First-principles data

clean RuAl(110) slab, surface Ru atom (bonded to 6 Al and 4 Ru, and to N of the adsorbate; 0.2 Å above the adsorbate-free surface's top heavy atom) beside intact adsorbed tBuNH2, coverage 1.00 per nm²
functional: r2SCAN ΔSCF on r2SCAN+rVV10 geometries
remark: its lab check passed, but had no case like this; its calibration, in a metal, may not carry over
E_B(Ru 3d5/2) (E_F = 0, calibrated to one experimental line): 278.86 eV

atomic F adsorbed on Si(100)-(2×1), with one F on each dimer atom, coverage 0.85 per nm²
functional: r2SCAN+rVV10
remark: not checked against measurements; a bond of the surface opens
adsorption energy (negative if bound): -4.07 eV
ΔE_ads relative to ½ F2(g): -3.21 eV

amorphous SiO2 with a surface Si-CH3 density of 4.1 nm⁻², O atom (in a molecule with no bond to the surface; bonded to C) of intact adsorbed benzaldehyde, coverage 0.69 per nm²
functional: PBEsol ΔSCF on r2SCAN+rVV10 geometries
remark: its lab check passed, but had no case like this; one small patch, and a learned potential made the glass; at best metastable, as a reacted form is lower
binding energy E_b of the oxygen 1s level with respect to the vacuum level of the surface without adsorbates (calibrated to one measured line): 536.34 eV
O 1s binding energy shift relative to the substrate peak: -0.97 eV

beta-silicon nitride, Pt dopant on a Si site (Pt_{Si}), charge +1, spin 1/2, about Cs symmetry, nucleus: Si with 4 N at 1.72 to 1.73 Å, 3.15 Å from the atom with the most spin, mean of 2 alike
functional: DD-PBE0 on HSE06 geometries
remark: the isotropic part lacks core polarization
²⁹Si a_iso: -12.9 MHz
axial spin-dipolar term b of the ²⁹Si A-tensor (A∥ = a_iso + 2b): -1.62 MHz